Calculations on lead zinc telluride (PbZnTe<sub>2</sub>) (space group #156) with rev-vdW-DF2 yield a lattice parameter a of 4.363 angstrom, a c lattice constant of 8.798 angstrom, a theoretical density of 6.043 g/cm3 and a nearest-neighbor distance averaged over all atoms of 2.767 angstrom.
With DFT (PBEsol), we obtain for Cu2GeO4 (space group I-42m) a heat of formation of -0.92 eV/atom.
With DFT (PBE), we obtain for HfZrGeSiO<sub>8</sub> (space group #82) (-1.6% biaxial strain in the (001) plane) an orientationally averaged effective hole mass (harmonic average) of 1.556 mₑ, a strain-induced change in total energy of 7.747 meV atom⁻¹ and a direction-averaged in-plane stress σ<sub>ip</sub> (positive for tension) of -7.564 GPa.
With PET-MAD-S 1.6 (machine-learned potential), we obtain for gallium aluminum antimonide (Ga<sub>2</sub>AlSb<sub>3</sub>) (space group #156) a heat of formation of -0.24 eV/atom.
Calculations on zinc oxide (ZnO) (space group #136) with rigid-ion Morse (force field) (remark: doubtful: it includes the strain energy of another functional's geometry) yield an energy relative to wurtzite of 29.86 meV atom⁻¹.
With RPBE, we obtain for Ru6GeSi (space group P4/mmm) a DOS within ~0.2 eV of E<sub>F</sub> of 1.661 states/eV per atom, a spin polarisation in the vicinity of the Fermi level of -7.83 % and a largest on-site spin moment of 0.333 μ_B.
Calculations on Ti<sub>2</sub>VSe<sub>3</sub>Te<sub>3</sub> (space group #156) with DFT (PBE) yield a magnetization M of 0.12 Bohr magnetons per atom.
Calculations on intermetallic MgMnSc<sub>2</sub> (space group #25) (at 8 GPa) with DFT (PBE) yield a DOS within ~0.2 eV of E<sub>F</sub> of 1.039 states/eV per atom, a spin polarisation in the vicinity of the Fermi level of -29.92 % and a largest on-site spin moment of 2.429 μ_B.
Calculations on intermetallic NbMo<sub>2</sub> (space group #164) (+1.2% biaxial strain in the (0001) plane) with r2SCAN meta-GGA yield a volume of 16.5 Å³ per atom.
With SevenNet-0+D3(BJ) (machine-learned potential), we obtain for CuPt-ordered Ga<sub>2</sub>PAs (space group #160) a volume of 21.4 Å³ per atom.
Calculations on hafnium zirconium nitride (HfZrN<sub>2</sub>) (space group #187) (P-6m2 order with 50% unlike pairs) with PET-MAD-S 1.6 (machine-learned potential) yield a volume of 11.8 Å³ per atom.
With PET-OMAD-S (machine-learned potential), we obtain for TaSi<sub>2</sub>C<sub>3</sub> (space group #156) (+1.5% uniaxial strain along [0001]) a volume of 11.7 Å³ per atom.
Calculations on Ru2PtAgAl (space group I4mm) (uniaxial strain ε = +4.5% along [110]) with WC yield a DOS within ~0.2 eV of E<sub>F</sub> of 1.112 states/eV per atom and a uniaxial normal stress (compression negative) of 7.296 GPa.
With DFT (PBEsol), we obtain for TiSiC2 (space group P63mc) (-1% biaxial strain in the (0001) plane) a lowest optical phonon frequency at Γ (imaginary shown as negative) of 95.08 cm-1.
With PBE+D3(BJ), we obtain for In4TeSeS2 (space group P3m1) (remark: without LO-TO splitting) a highest-frequency Γ mode without LO–TO splitting of 260 cm-1.
Calculations on Ga<sub>6</sub>Al<sub>2</sub>TeSe<sub>7</sub> (space group #156) (at 4 GPa) with r2SCAN meta-GGA yield a computed smallest direct gap of 1.286 eV.
Calculations on titanium aluminum nitride (Ti<sub>3</sub>AlN<sub>4</sub>) (space group #166) with DFT (PBEsol) yield a lowest optical phonon frequency at Γ (imaginary shown as negative) of 179.3 cm-1.
Calculations on Ga<sub>4</sub>PAs<sub>2</sub>Sb (space group #38) with SevenNet-l3i5+D3(BJ) (machine-learned potential) yield a Debye temperature (elastic) of 273.3 K.
Calculations on a sheet of gallium telluride (GaTe) (+6% uniaxial strain in its plane, at right angles to a shortest lattice vector, other dimensions held) with DFT (PBE) yield an effective mass of electrons of 0.11 mₑ.
Calculations on scandium gallium nitride (Sc<sub>2</sub>GaN<sub>3</sub>) (space group #164) with DFT (PBEsol) yield a theoretical density of 5.287 g/cm3, a nearest-neighbor distance averaged over all atoms of 2.183 angstrom, a lattice parameter a of 3.124 angstrom, a c lattice constant of 7.493 angstrom and a mean Ga-site bond distance (CN = 6) of 2.156 angstrom.
Calculations on Pt4GeSi3 (space group Pm) (+2% uniaxial strain along [100]) with DFT (PBEsol) yield a maximum first-shell Ge–neighbour separation r<sub>max</sub> of 2.929 angstrom and an average transverse strain of -0.673 %.
Calculations on GaBNAs (space group #160) with PET-MAD-S 1.6 (machine-learned potential) yield a shear modulus (VRH average) of 98.83 GPa, an E<sub>Hill</sub> of 240.7 GPa, an elastic modulus C<sub>11</sub> of 303.6 GPa, an elastic modulus C<sub>12</sub> of 63.77 GPa, an elastic modulus C<sub>13</sub> of 50.81 GPa and an elastic modulus C<sub>33</sub> of 340.9 GPa.
Calculations on scandium gallium aluminum nitride (Sc<sub>3</sub>Ga<sub>2</sub>AlN<sub>6</sub>) (space group #156) (-1.5% biaxial strain in the (0001) plane) with DFT (PBE) yield an effective mass of electrons of 0.28 mₑ.
Calculations on tungsten molybdenum nitride (WMo<sub>2</sub>N<sub>3</sub>) (space group #194) with DFT (PBE) yield a DOS within ~0.4 eV of E<sub>F</sub> of 0.459 states/eV per atom.